| Formula | Space group | System | Theory | Remark | Result |
|---|---|---|---|---|---|
| diamond cubic Si | Fd-3m | pair made of selenium at a substitutional site and a nickel interstitial defect | DFT-HSE06 | shallow levels aren't counted | highest stable charge 2 e; lowest stable charge 0 e |
| lutetium copper oxide (LuCuO2) | R-3m | (01-15) surface plane, top layer a half layer of Cu, then LuO2, from the bulk band edges | DFT-r2SCAN | - | electron affinity 1.84 eV |
| tin tungsten oxide (Sn5W8O22) | P63/m | oxygen vacancy, 2a site at (0, 0, 0.25) | r²SCAN with HSE06 band edges | - | unpaired electrons (charge +2) 0.00; unpaired electrons (charge +1) 1; unpaired electrons (charge 0) 0.00 |
| ordered ferroelectric HfZrO4 | - | silver diffusing interstitially, 1+ charge state | RPA+ on r²SCAN's orbitals | this method missed its lab check | migration barrier (along [1 0 0]) 1.27 eV |
| AuCrTe4 | P2/m | (10-1) surface, ending in half a plane of Cr over Te | r²SCAN+rVV10 | - | moment within spheres of topmost atoms (Cr) 3.03 μB |
| ZrO2 | P42/nmc | Co on Zr's site | r²SCAN with HSE06 band edges | further charges may be stable | zero phonon line (electron capture at charge -1) 3.21 eV; relaxation energy (electron capture at charge -1) 0.99 eV; mean phonon energy (electron capture at charge -1) 59 meV; lower bound on the Huang Rhys factor (electron capture at charge -1) 16.8; classical barrier to nonradiative capture (electron capture at charge -1) 1.24 eV; emission peak if radiative (electron capture at charge -1) 2.22 eV |
| CaTiTeO6 | P312 | niobium substituting for titanium | r²SCAN with HSE06 band edges | - | unpaired electrons (charge +1) 0.00; unpaired electrons (charge 0) 1; unpaired electrons (charge -1) 0.00 |
| strontium rhodium fluoride (Sr2RhF7) | P21/c | (001) surface plane, top layer Sr, then F, F and F, from the bulk band edges | DFT-HSE06 | - | ionization energy 6.64 eV |